Q: What does r2SCAN give for TaFePt<sub>6</sub> (space group P4/mmm, no. 123)?
A: The density is 19.27 g/cm³, the energy above competing phases is -17 meV/atom, the cohesive energy is 6.39 eV/atom and the states at Fermi level is 0.52 per eV per atom.

Q: What does r2SCAN give for the (010) surface of LiNd2S3 (space group Immm)?
A: The work function is 2.65 eV.